Simulation summary

Co₂Ni₃Cu (P4/mmm) was studied in PBEsol+DMFT, where its theoretical band gap equals 0.00 eV. Ti₃TaNb₂Ru₆(101̄0) surface (P3̄m1) (11.4 Å thick) was studied in HISS, where its theoretical band gap equals 0.00 eV. fluorite-type PtSn₂(110) surface (Fm3̄m) (11.4 Å thick) was studied in HSE06 hybrid DFT, where its theoretical band gap equals 0.00 eV. Within HSE12s, Co₃Zn(112̄0) surface (P6̄m2) (7.5 Å thick) is found to have a theoretical band gap of 0.00 eV. Within r2SCAN meta-GGA, a (100) film of CaPdBi (about 11 Å thick (on the ordered crystal's own axes), with Zn for the outermost Bi) is found to have a theoretical band gap of 0.00 eV. When ZnAg (phase not stated) is measured, the band gap is 0 eV (metallic, no gap). ZnAg (Fd3̄m) was studied in DFT-LDA, where its theoretical band gap equals 0.00 eV. Within HSE06 hybrid DFT, Rb₂PdI₆(101) surface (I4/m) (6.3 Å thick) is found to have a theoretical band gap of 1.32 eV. A (010) film of Sc₅HfZn₆ (~14 Å thick ({110} of the parent cubic lattice)) was studied in HSEsol, where its theoretical band gap equals 0.00 eV. Within HSE06+D3, a sheet of Sb₆S₄Te₅ (C2/m) (2-layer-thick film) is found to have a theoretical band gap of 0.91 eV. Within HSE06 hybrid DFT, InAl5 (P4/mmm) is found to have a theoretical band gap of 0.00 eV. rock-salt SrPo was studied in HSE12s, where its theoretical band gap equals 2.18 eV. MgLa₂SnO₆(112̄0) surface (R3̄) (11.4 Å thick) was studied in r2SCAN meta-GGA, where its theoretical band gap equals 3.25 eV. Within HSE06 hybrid DFT, PdAuIn₂(110) surface (Fm3̄m) (4.7 Å thick) is found to have a theoretical band gap of 0.00 eV. Within MS0, Sc₅P₄Se (I4/m) is found to have a theoretical band gap of 0.00 eV. Within HSE06 hybrid DFT, CaAuAl₂(001) surface (Cmcm) (7.0 Å thick) is found to have a theoretical band gap of 0.00 eV. In experiments on bulk InSbSe3 (α, orthorhombic), the band gap is 1.1 eV. Within rVV10, a sheet of InSbSe₃ (P3m1) (3-layer-thick film) is found to have a theoretical band gap of 0.25 eV.